Within HSE, thallium incorporated on the tin sublattice in romarchite (tin monoxide) (12.5% Tl-doped) is found to have a density of states within about 0.4 eV of the Fermi level of 0.087 states/eV per atom. Within r²SCAN, phosphorus incorporated on the carbon sublattice in ScMnFe₂C [P4/mmm, tetragonal] (1-in-8 replacement) is found to have a density of states within about 0.4 eV of the Fermi level of 0.677 states/eV per atom, a spin polarisation near the Fermi level of -41.49 %, a net spin moment of the cell of 36.97 μB and a largest spin moment on one atom of 3.336 μB. Within GGA-PBEsol, Nb₄CoP [P4/mcc, tetragonal] is found to have a density of states within about 0.4 eV of the Fermi level of 0.893 states/eV per atom. Within optB88-vdW, Cr₃Ge [Pm3̄n, cubic] is found to have a density of states within about 0.4 eV of the Fermi level of 0.757 states/eV per atom.